Computed values

Within LAK on r2SCAN geometries, a Ga atom (bonded to 4 O; 3.14 Å from the defect) at interstitial H (charge -1; as H on metal; nearest metals Ga at 1.6 Å, Ga at 2.5 Å, Zn at 2.6 Å, Ga at 2.9 Å and Ga at 3.1 Å) in Ga-Zn-O in the amorphous phase (Ga:Zn at. ratio 2:1) (remark: such values missed their lab check; a learned potential made the glass; usually not the lowest form at this charge) is found to have a ⁷¹Ga NMR quadrupolar coupling parameter C_Q of 11.7 MHz.